Computed values

HfO2 (space group P21/c) (baddeleyite structure, axes a < b < c, β = 100°, in hydrostatic tension) was studied in DFT (r2SCAN) (remark: past the peak, where the crystal may have given way), where its volume change (at 3.2% mean linear strain) equals 10.0 %. An ordered alloy with boron at a site fraction x = 1/8 on the gallium sublattice of gallium(III) arsenide (space group F-43m) (electrically neutral F-43m cell of Ga7BAs8, tensile test along [111], fully relaxed apart from the imposed strain) was studied in DFT (r2SCAN), where its volume change (at 1% tensile strain) equals 0.7 %, its volume change (at 2.5% tensile strain) equals 1.7 %, its volume change (at 5% tensile strain) equals 3.4 %, its volume change (at 7.5% tensile strain) equals 5.4 %, its volume change (at 8.8% tensile strain) equals 6.3 % and its volume change (at 10% tensile strain) equals 7.4 %. Within DFT (r2SCAN), ruthenium monoaluminide (space group Pm-3m) (uniaxial tension along [111] superimposed on a constant hydrostatic pressure of 8 GPa, other stress components relaxed, stress and strain relative to the hydrostatic state) (remark: run without spin, though a magnetic state lies lower at the highest stress; past the first instability in r2SCAN) is found to have a volume change (at 30% tensile strain) of 11.3 %. Within DFT (r2SCAN), gallium(III) nitride (space group P63mc) (wurtzite, [2-1-10] tension at a fixed hydrostatic pressure of 4 GPa, other stress components relaxed, stress and strain relative to the hydrostatic state) is found to have a volume change (at 15% tensile strain) of 5.3 %, a volume change (at 17.5% tensile strain) of 5.7 %, a volume change (at 20% tensile strain) of 5.9 %, a volume change (at 22.5% tensile strain) of 5.5 %, a volume change (at 23.8% tensile strain) of 5.2 % and a volume change (at 25% tensile strain) of 4.6 %. Within DFT (r2SCAN), cobalt disilicide (space group Fm-3m) (fluorite phase, constant 2 GPa hydrostatic tensile prestress, uniaxial tension along [100] with all other stresses relaxed, stress and strain measured from the prestressed state) (remark: run without spin, though a magnetic state lies lower at the highest stress; past the first instability in r2SCAN) is found to have a volume change (at 15% tensile strain) of 4.2 %, a volume change (at 17.5% tensile strain) of 5.0 %, a volume change (at 20% tensile strain) of 6.0 %, a volume change (at 22.5% tensile strain) of 7.1 %, a volume change (at 25% tensile strain) of 8.3 % and a volume change (at 27.5% tensile strain) of 9.6 %. Within r2SCAN+rVV10, carbon (space group P63/mmc) (graphite-type structure, (0001)[1-100] shear, all other stress components relaxed) is found to have a volume change (at 1.4% shear strain) of 0.0 %, a volume change (at 3.5% shear strain) of 0.1 %, a volume change (at 5.2% shear strain) of 0.1 %, a volume change (at 6.1% shear strain) of 0.2 % and a volume change (at 6.6% shear strain) of 0.2 %. Within DFT (r2SCAN), boron monoarsenide (space group F-43m) (under [111] uniaxial tensile stress) is found to have a volume change (at 15% tensile strain) of 13.5 %, a volume change (at 16.2% tensile strain) of 14.7 % and a volume change (at 17.5% tensile strain) of 15.9 %. indium(III) phosphide (space group F-43m) (biaxial tension, εxx = εyy, σzz = 0, z ⊥ (111)) was studied in DFT (r2SCAN), where its volume change (at 24% biaxial strain) equals 39.3 % and its volume change (at 26% biaxial strain) equals 43.0 %. AlAs (space group F-43m) (in tension along [110], other stresses relaxed) was studied in DFT (r2SCAN), where its volume change (at 28.1% tensile strain) equals 5.9 %, its volume change (at 28.7% tensile strain) equals 5.4 %, its volume change (at 29.4% tensile strain) equals 5.0 %, its volume change (at 30% tensile strain) equals 4.6 % and its volume change (at 31.2% tensile strain) equals 3.0 %. Ge (space group Fd-3m) (in biaxial tension in (111), equal strains in the plane, free along its normal) was studied in DFT (r2SCAN), where its volume change (at 24% biaxial strain) equals 42.0 %. An ordered alloy with gallium at a site fraction x = 1/6 on the aluminum sublattice of aluminium nitride (space group P63mc) (wurtzite, charge-neutral Al5GaN6 supercell, space group P31m, (10-10)[-12-10] shear, other stress components relaxed) was studied in DFT (r2SCAN), where its volume change (at 1.4% shear strain) equals 0.0 %, its volume change (at 3.5% shear strain) equals 0.0 %, its volume change (at 7% shear strain) equals -0.1 %, its volume change (at 10.5% shear strain) equals -0.3 %, its volume change (at 14% shear strain) equals -0.6 % and its volume change (at 17.5% shear strain) equals -1.1 %. Within DFT (r2SCAN), lanthanum(III) oxide (space group P-3m1) (A-type structure, in shear on (11-20) along [0001], other stresses relaxed) (remark: the indices depend on the axes' setting, which may be turned 180° about c from the usual one) is found to have a volume change (at 38.5% shear strain) of 8.7 %. BaTiO3 (space group P4mm) (tetragonal perovskite structure, in tension along [100], other stresses relaxed) was studied in DFT (r2SCAN) (remark: in r2SCAN the structure is unstable, or nearly so, even before it's strained), where its volume change (at 15% tensile strain) equals 7.1 %, its volume change (at 17.5% tensile strain) equals 8.6 %, its volume change (at 20% tensile strain) equals 10.2 %, its volume change (at 22.5% tensile strain) equals 11.9 %, its volume change (at 25% tensile strain) equals 13.6 % and its volume change (at 27.5% tensile strain) equals 15.3 %. Within DFT (r2SCAN), zinc(II) oxide (space group P63mc) (wurtzite-type, stretched along [10-10] with transverse and shear stresses relaxed to zero) is found to have a volume change (at 13.8% tensile strain) of 1.6 %, a volume change (at 14.5% tensile strain) of 1.3 % and a volume change (at 15% tensile strain) of 0.7 %. indium(III) antimonide (space group F-43m) (under [100] uniaxial tensile stress) was studied in DFT (r2SCAN), where its volume change (at 30% tensile strain) equals 11.2 % and its volume change (at 32.5% tensile strain) equals 10.9 %. lithium metatantalate (space group R3c) (LiNbO3-type, (0001)[1-100] shear, other stress components relaxed) was studied in DFT (r2SCAN), where its volume change (at 1.4% shear strain) equals 0.0 %, its volume change (at 3.5% shear strain) equals 0.1 %, its volume change (at 7% shear strain) equals 0.5 %, its volume change (at 10.5% shear strain) equals 1.4 %, its volume change (at 12.2% shear strain) equals 2.0 % and its volume change (at 14% shear strain) equals 2.8 %.